{"compound": "reduced-density amorphous InGaZnO4 (ρ = 4.75 g cm⁻³)", "system": "O atom (bonded to 1 In and 2 Zn at 1.90 to 2.08 Å), defect-free quenched configuration #3", "method": "HSE06 on r2SCAN geometries", "remark": "such values missed their lab check; a learned potential made the glass", "¹⁷O quadrupolar coupling constant C_Q [MHz]": 4.00}